First-principles data

B2GP-PLYP-D3(BJ)//ωB97X-D3(BJ) predicts that gaseous SnCl3I (name: trichloroiodotin) (remark: not checked against measurements; probably a little low, as the bonds to iodine come out too short) has a vertical electron affinity of 1.50 eV and an anion vertical detachment energy of 3.51 eV.

harmonic transition-state theory on r2SCAN+rVV10//rev-vdW-DF2 predicts that SiH3CH3* → SiH2CH3* + H* on the Si-terminated tetragonal WSi2(112) surface (remark: the same calculation in rev-vdW-DF2 missed its lab check on barriers) has a log10 of the forward rate constant in s⁻¹ (200 °C) of 8.7, a log10 of the forward rate constant in s⁻¹ (300 °C) of 9.2, a log10 of the forward rate constant in s⁻¹ (400 °C) of 9.5, a log10 of the backward rate constant in s⁻¹ (300 °C, per site at unit coverages) of -1.6 and a log10 of the reaction probability per collision from the gas (300 °C) of -2.9.

GGA-PBEsol gives tetragonal P42/nmc HfO2 with Al substituting 6.25% of the cation sites and charge-compensating vacancies on 1.56% of the O sites (on a (001) polar-phase template at -1% epitaxial strain, in its own energetically favored orientation, one Hf30Al2O63 quasirandom configuration) (remark: the same calculation in r2SCAN+rVV10 missed its lab check; the tetragonal cell is distorted, and is tetragonal only on average) a mean static permittivity (at fixed strain) of 29.0, a static permittivity normal to the film (at fixed strain, with its fourfold axis in the film's plane) of 33.7, a lowest principal static permittivity (at fixed strain) of 21.0, a middle principal static permittivity (at fixed strain) of 30.9 and a highest principal static permittivity (at fixed strain) of 35.1.

ωB97M-V/SMD//B3LYP-D4 with 12 explicit outer waters and a learned potential's vibrations gives the aqueous conversion of [MoO(OH)3(H2O)] (trigonal bipyramidal, doublet) to [MoO(OH)3(H2O)2] (octahedral, doublet) (balanced by liquid water) (remark: not checked against measurements; unsure by about 10 kJ/mol) a standard Gibbs energy change at 25 °C of 7.0 kJ/mol.

rev-vdW-DF2//r2SCAN+rVV10 predicts that the reaction O-H* + MoO2Cl2 → O-MoO2Cl* + HCl (first ligand exchange) on hydroxylated wurtzite ZnO(0001), with 5.6 bridging OH per nm² (1.08 nm² cell) (remark: r2SCAN+rVV10 missed its lab check on barriers; a higher saddle may lie on the way; a more strongly bound state lies off this path; other bonds change too; the polar slab has an unscreened field) has an activation barrier (from the adsorbed state) of 1.35 eV and an overall barrier (largest rise from any state to a later one, desorption included) of 1.35 eV.

ωB97M-V//ωB97X-D3(BJ) gives gaseous SiCl2(OMe2) (name: dichloro(dimethyl ether)silicon) a Si 3p share of the extra electron's orbital in the fragmented anion of 84 %, a Cl 3p share of the extra electron's orbital in the fragmented anion of 13 % and a root-mean-square radius of the extra electron's orbital in the fragmented anion of 2.0 Å.

r²SCAN predicts that the H_i–C_N pair in AlN (ground-state configuration in each charge state) (remark: the pair may not be bound; not checked against measurements) has a relaxation volume (charge -2, Fermi level at the valence band top) of 8.6 Å³, a relaxation volume (charge -2, Fermi level at the conduction band bottom) of -4.9 Å³, a slope of the formation energy with tensile biaxial strain in the (001) plane (charge -2, Fermi level at the valence band top) of -332 meV/%, a slope of the formation energy with tensile strain under uniaxial stress along [100] (charge -2, Fermi level at the valence band top, minimum over orientations) of -120 meV/% and a slope of the formation energy with tensile strain under uniaxial stress along [100] (charge -2, Fermi level at the valence band top, maximum over orientations) of -116 meV/%.

optB88-vdW//rev-vdW-DF2 predicts that PtF2(ad) + H(ad) → PtF(ad) + HF(ad) on PtSi(011) (Si termination, b < a < c) (remark: this method puts whole depositions too far uphill) has a reaction energy (each species adsorbed separately) of -0.28 eV.

optB88-vdW//r2SCAN+rVV10 gives the reaction [C5H7O2]* + Ru(dmbd)(CO)3 → [C5H7O2]Ru(dmbd)(CO)2* + CO (Ru(dmbd)(CO)3 = tricarbonyl(2,3-dimethylbutadiene)ruthenium) at a full inhibitor layer of acetylacetone (enol) (bound by Hacac → C5H7O2* + ½ H2; 2.5 per nm²), less one molecule per cell, on clean Ru(0001) (1.57 nm² periodic slab model) (remark: not checked against measurements; a spectator ligand has slipped on or left its metal; other bonds change too) a reaction energy (from the separated reactants to the adsorbed products) of -1.33 eV.

LAK on r2SCAN geometries gives an O atom (bonded to 1 In, 1 Ga and 1 Zn; to 2 In and 1 Ga without the defect; 2.38 Å from the defect) at an O vacancy (charge +2; the missing O was bonded to 3 In and 1 Zn; nearest metals In at 2.1 Å, Zn at 2.1 Å, In at 2.3 Å, In at 2.7 Å and In at 3.3 Å) in amorphous In-Ga-Zn oxide (In:Ga:Zn = 2:1:2) (remark: such values missed their lab check; a learned potential made the glass; the sign means little, as η is near 1) a quadrupole coupling C_Q of ¹⁷O of 4.30 MHz.

PBE0-D3(BJ) predicts that the gas-phase reaction [Nb(OEt)5]2 → 2 Nb(OEt)5 (remark: not checked against measurements) has a dissociation enthalpy at 298 K of 134.8 kJ/mol and a reaction entropy at 298 K and 1 bar of 254 J/(mol K).

GGA-PBEsol predicts that tetragonal P42/nmc HfO2 with Y substituting 12.5% of the cation sites and charge-compensating vacancies on 3.12% of the O sites (on a (111) polar-phase template at 0% epitaxial strain, in its own energetically favored orientation, one Hf28Y4O62 quasirandom configuration) (remark: not checked against measurements; the tetragonal cell is distorted, and is tetragonal only on average) has a calculated band gap (counting any defect levels) of 4.3 eV.